Calculated properties

TM gives intermetallic In2Sn7 (space group P-31m) ((0001) biaxial strain, ε∥ = +1%, ε⊥ = 0) a near-Fermi-level density of states (DOS, window half-width ≈ 0.2 eV) of 0.462 states/eV per atom.
SCAN0 predicts that NaBaHgBi (space group F-43m) (+0.5% biaxial strain in the (111) plane) has a calculated minimum vertical band gap of 1.746 eV.
SevenNet-l3i5+D3(BJ) (machine-learned potential) gives In3GaSe3S (space group R3m) a GH of 12.45 GPa, a Hill-averaged Young's modulus of 32.95 GPa, a c11 of 66.88 GPa, a c12 of 33.84 GPa, a c13 of 12.92 GPa and a c33 of 42.03 GPa.
r²SCAN gives Ba3SrGe2O6 (space group P-3m1) (biaxially strained by +2% in the (10-10) plane) (remark: doubtful) a me* of 0.98 m_e.
r²SCAN gives Sc2MnCuGa4 (space group Amm2) a net spin moment of 0.36 μB per atom.
r²SCAN gives titanium molybdenum nitride (TiMoN) (space group I4_1md) (+1% [110] uniaxial strain) a V/N of 12.0 Å³/atom.
LC-ωPBE predicts that PF3 (space group Ama2) (biaxially strained by +0.75% in the (100) plane) has a calculated minimum vertical band gap of 13.42 eV.
GGA-PBEsol gives rubidium niobium oxide (Rb3NbO4) (space group I-42m) (biaxially strained by +3% in the (100) plane) (remark: doubtful) a harmonic mean of the directional hole effective masses of 3.510 m_e.
vdW-DF2 gives lanthanum copper silver silicide (LaCuAg3Si2) (space group Amm2) a near-Fermi-level density of states (DOS, window half-width ≈ 0.2 eV) of 0.341 states/eV per atom.
r²SCAN gives nickel tantalum fluoride (NiTaF6) (space group I4/mmm) a V/N of 16.3 Å³/atom.
GGA-PBEsol gives chalcopyrite CuGaSe2 (space group I-42d) (+1.2% shear strain between [110] and [001]) an E(ε) − E(0) of 0.399 meV atom⁻¹ and a stress in shear of 0.493 GPa.
optB86b-vdW gives intermetallic TaIr3Al2 (space group P4/mmm) (under an applied pressure of 20 GPa) a calculated band-gap energy of 0.00 eV.